According to DD-PBE0 on HSE06 geometries, the Mg-Y pair (Mg_Hf–Y_Hf) in monoclinic HfO₂ (P2₁/c) (charge 0, spin 1/2, about C1 symmetry, nucleus: O with 3 Hf at 2.06 to 2.12 Å, 2.56 Å from the atom with the most spin) has a ¹⁷O isotropic hyperfine coupling constant of -8.35 MHz, a ¹⁷O anisotropic hfi parameter (A∥ − a)/2 of -8.47 MHz, a ¹⁷O quadrupole coupling constant of -0.93 MHz and a Voronoi spin population of the atom of 0.047 electrons.